## otherwise clean Si(001)-2×1, reaction Ge2H5* → GeH2* + GeH3* (decomposition of an adsorbed fragment; the group's GeH3 moves to a surface Si atom that is two bonds from its site, and its Ge atom bonds to a surface Si atom that is three or more bonds from its site) at the two atoms of one dimer (Si-Ge2H5 and Si-H), 2.36 nm² cell
rev-vdW-DF2//r2SCAN+rVV10 results
remark: not checked against measurements; other bonds change too; the surface rearranged as it relaxed
energy of the products relative to the reactants: -0.24 eV

## oxygen vacancy (V_O) in amorphous indium gallium zinc oxide with In:Ga:Zn = 2:1:3, site mean, EF set to the CBM, μ = ½E(O2)
HSE06 (relaxed in HSE06) results
remark: a learned potential made the glass; not checked against measurements
E_form, charge state +2: 2.91 eV

## amorphous phase of InGaZnO4 (3 K/ps quench), Zn atom (bonded to 4 O; 2.54 Å from the defect) at interstitial H (charge -1; as a hydroxyl; nearest metals Ga at 2.5 Å, Zn at 2.5 Å, In at 2.6 Å, In at 2.6 Å and Zn at 3.3 Å)
r²SCAN results
remark: not checked against measurements; a learned potential made the glass; it may ionize in a larger cell; metals trap two of the electrons, and in HSE06 such forms are almost never as stable as charge +1; without the cell's charged background, about 0.2 eV higher per unit of positive charge; with the core hole its sign may differ
Zn 1s XPS binding energy shift (initial-state approximation) referenced to the mean of all Zn sites in the defect-free film: -0.28 eV
initial-state contribution to the Zn 1s binding energy shift, referenced to the same atom with no defect present: -0.16 eV

## gas-phase dissociative ionization e⁻ + ZrCl(NMe2)2 → ZrCl(NMe2) + NMe2⁺ + 2 e⁻
ωB97M-V//ωB97X-D3(BJ) results
remark: not checked against measurements; a ground state's spin is unsure; the ion is taken intact, though it has a lower isomer
reaction threshold energy from thermochemistry at 0 K: 12.85 eV

## theta-aluminium oxide (space group C2/m), point defect V_Al, charge +2, spin 3/2, on the Al site with 4 O at a mean 1.77 Å, about C1 symmetry, nucleus: O with 3 Al at 1.76 to 1.84 Å, 7.68 Å from the atom with the most spin
HSE06 results
remark: a lower, rearranged state exists; the state is in doubt; the ground state is unsure
isotropic hyperfine interaction with the oxygen-17 nucleus: -2.45 MHz
uniaxial hyperfine constant b of the oxygen-17 nucleus (A∥ = a + 2b): -1.71 MHz
electric quadrupole interaction constant eQV_zz/h of O-17: 4.03 MHz
electric field gradient asymmetry parameter: 0.24
Voronoi atomic spin population ρ: 0.026 electrons
Ns↑ − Ns↓ in the atom's PAW sphere: 0.001 electrons

## Sc-terminated ScSi(010) with one Si atom 5.4 Å below the surface replaced by W, axes c < a < b
rev-vdW-DF2 results
remark: this method missed its lab check on pure metals; run without spin, though it may be magnetic
substitution energy E_sub (W on the Si site, elemental solid reference states): 3.72 eV

## amorphous SiO2 film surface with an areal OH density of 4.1/nm², reaction [C4H10O2Si]H* + Ru(EtCp)2 → [C4H10O2Si]Ru(EtCp)* + EtCpH (Ru(EtCp)2 = bis(ethylcyclopentadienyl)ruthenium) at a full inhibitor layer of butyltrihydroxysilane (bound by Si(nBu)(OH)3 + H* → SiC4H11O2* + H2O; 2.8 per nm²), less one molecule per cell,, 1.45 nm² supercell, gas pressure 10 Pa
transition-state theory on r2SCAN+rVV10 results
remark: not checked against measurements; an unconfirmed saddle; one patch of a glass that a learned potential made; the product can fall back, so it assumes a further step that takes 1 s; the separated products may be too high; the slab has a lower form; with estimated vibrations
log10 of the net rate per site in s⁻¹ at 150 °C, ignoring competing reactions: -18.4
log10 of the net rate per site in s⁻¹ at 250 °C, ignoring competing reactions: -15.7
log10 of the net rate per site in s⁻¹ at 350 °C, ignoring competing reactions: -13.0

## hexagonal ruthenium metal (space group P6_3/mmc), open [1-100] step on the (0001) surface, single-layer height, without reconstruction
LDA on rescaled PBEsol geometries results
remark: the same calculation in r2SCAN+rVV10 missed its lab check; not converged with the slab's thickness or the k-mesh
ratio of step energies (this one's per length to that of the close-packed steps (A and B in turn)): 1.14

## one Mg atom on a free-standing pristine HfSe2 monolayer with the octahedral 1T structure
rev-vdW-DF2 on r2SCAN+rVV10 geometries results
remark: the same calculation in r2SCAN+rVV10 missed its lab check; may not be converged
Eb at the lowest-energy site, relative to the free atom (positive = bound): 1.09 eV
transition-state energy relative to the isolated atom, for passage through the sheet: 1.67 eV

## amorphous Si3N4 with 4.3 NH2 and 4.3 NH per nm², etch step (*N)3SiF + H2O(g) → (*N)2SiF(OH) + *NH (H2O breaking the Si-N back bond), Si site, starting bonds (Å): F 1.59, N 1.73, N 1.76, N 1.78, cell 1.16 nm²
HSE06-D3(BJ)//r2SCAN+rVV10 results
remark: not checked against measurements; one patch of a glass that a learned potential made; one site of one small amorphous model; the surface is metastable, as it has a lower form
adsorption energy E_ads prior to reaction, with negative values for exothermic adsorption: -0.63 eV

## orthorhombic hafnium dioxide (space group Pca2_1), point defect H_i, μ_tot(q = 0) = 1 μB, μ_tot(q = -1) = 0 μB, q = 0 in a metastable atomic configuration
DD-r2SCAN results
remark: one charge is never the lowest (negative U)
(0/1−) defect level above the top of the valence band: 3.02 eV
(0/1−) defect level below the bottom of the conduction band: 3.85 eV

## gallium(III) arsenide, nearest-neighbor O_As–V_Ga pair, charge 0, spin 1, about Cs symmetry, nucleus: Ga with 4 As at 2.44 to 2.47 Å, 2.44 Å from the atom with the most spin, mean of 2 alike
HSE06 results
remark: the isotropic part lacks core polarization
⁶⁹Ga isotropic hyperfine coupling: -22.9 MHz
⁶⁹Ga anisotropic hyperfine parameter b (A∥ = a + 2b): 1.54 MHz

## the reaction Mo(CH2CHCH2)* → Mo(CH2CHCH)* + H* on Mo(110)
optB88-vdW//rev-vdW-DF2 results
remark: the same calculation in rev-vdW-DF2 missed its lab check
activation energy from the adsorbed reactant: 0.88 eV

## tetragonal zirconium trialuminide (space group I4/mmm), point defect V_Al, Al3Zr-type (D0_23) structure, site symmetry 4mm, multiplicity 4
PBEsol + dilute-defect thermodynamics with r2SCAN vibrations results
remark: the same calculation in r2SCAN missed its lab check on diffusion in compounds
log10 of the equilibrium defect concentration per lattice site at 400 °C in the stoichiometric crystal: -12.4
base-10 logarithm of the equilibrium number of defects per lattice site at 400 °C in off-stoichiometric material with 0.2 at.% excess aluminum: -14.9
base-10 logarithm of the equilibrium number of defects per lattice site at 400 °C in off-stoichiometric material with 0.2 at.% excess zirconium: -10.2

## gaseous PbF3, name: lead trifluoride
ωB97X-D3(BJ) results
harmonic wavenumber of normal mode 1 of 6 in order of increasing frequency: 110 cm⁻¹
harmonic wavenumber of normal mode 2 of 6 in order of increasing frequency: 117 cm⁻¹
harmonic wavenumber of normal mode 3 of 6 in order of increasing frequency: 127 cm⁻¹
harmonic wavenumber of normal mode 4 of 6 in order of increasing frequency: 531 cm⁻¹
harmonic wavenumber of normal mode 5 of 6 in order of increasing frequency: 535 cm⁻¹
harmonic wavenumber of normal mode 6 of 6 in order of increasing frequency: 536 cm⁻¹

## amorphous In-Ga-Zn oxide (In:Ga:Zn = 5:1:3), O atom (bonded to 2 In and 2 Zn at 1.99 to 2.23 Å) (the higher in coupling of 2 such), defect-free, quenched sample 4
HSE06 on r2SCAN geometries results
remark: such values missed their lab check; a learned potential made the glass
nuclear quadrupole coupling constant C_Q of ¹⁷O: 3.06 MHz

## 10-cation-layer free-standing (11-20) slab of hexagonal wurtzite GaN (P63mc), εxx = εyy = +2%, clean slab
r2SCAN+rVV10 results
remark: not checked against measurements
⟨q_Bader⟩ of cations in cation layer 1 (surface layer = 1, average of both faces): 1.52 e
⟨q_Bader⟩ of cations in cation layer 2 (surface layer = 1, average of both faces): 1.62 e
⟨q_Bader⟩ of cations in cation layer 3 (surface layer = 1, average of both faces): 1.60 e
⟨q_Bader⟩ of cations in cation layer 4 (surface layer = 1, average of both faces): 1.61 e
⟨q_Bader⟩ of cations in cation layer 5 (surface layer = 1, average of both faces): 1.61 e

## unsupported (110) slab of rutile TiO2 (space group P42/mnm) containing 4 cation layers, (2×1) surface cell of 38 Å², 1 H2O adsorbed per side
one-shot HSE06 on r2SCAN+rVV10 orbitals and geometries results
remark: the same calculation in r2SCAN+rVV10 missed its lab check
specific surface energy (mean of both faces, relative to the crystal and free H2O at 0 K): 0.18 J m⁻²
[E(slab + n H2O) − E(bare slab) − n E(H2O)]/n: -0.669 eV

## C2H2(ads) → 2 CH(ads) on Rh(111) with 15.9 preadsorbed Si atoms per nm², surface cell area 1.01 nm²
rev-vdW-DF2 results
remark: this method missed its lab check on clean surfaces' barriers
activation energy from the adsorbed reactant: 1.00 eV
transition-state energy relative to the separately adsorbed products: 1.42 eV
energy of the activated complex relative to the reactant in the gas phase: -1.05 eV

## [TiF(H2O)5]3+ + F- = [TiF2(H2O)4]2+ + H2O (aqueous)
PBE0-D3(BJ)/SMD//B3LYP-D4 with 12 explicit outer waters results
remark: the same calculation in ωB97M-V/SMD missed its lab check; the method's mean absolute error on like measurements is 2.2 log units
log10 of the association constant at 25 °C: 10.1

## bare Pt(111), reaction AcOH → OAc* + H* (by O-H scission; AcOH = acetic acid), 1.07 nm² cell
r2SCAN+rVV10 results
remark: this method missed its lab check on barriers; its electronic state is in doubt
activation energy from the adsorbed state: 0.60 eV
transition-state energy referenced to the reactants at infinite separation: -0.28 eV

## polar o-ZrO2 with 6.25% of the cations replaced by Sr and 3.12% of the O sites left vacant as compensation, biaxially strained (-2%) (111) film, one Zr30Sr2O62 special quasi-random supercell, monodomain state, direction 1 the long axis and direction 3 the polar axis, with P measured from fluorite
r2SCAN+rVV10 results
remark: not checked against measurements; functionals disagree widely
e33: -1.86 C m⁻²

## CH3CH(CH3)OH* dissociation to CH3C(CH3)OH* + H* at the (111) surface of copper
RPBE//rev-vdW-DF2 results
remark: not checked against measurements
reaction energy for separately adsorbed reactants and products: 1.34 eV

## Si vacancy on Ni/Si-terminated fluorite NiSi2(331), ideal bulk truncation, energetically most favorable termination
GGA-PBEsol results
remark: the same calculation in r2SCAN missed its lab check on pure metals' adatoms; which defect holds an off-stoichiometry is unsure; this ideal face wouldn't be stable in equilibrium
activation energy Q for [-110] diffusion, formation plus migration, at exact stoichiometry and 300 °C: 2.14 eV
Ea of diffusion ⊥ [-110], formation energy included, stoichiometric crystal at 300 °C: 2.68 eV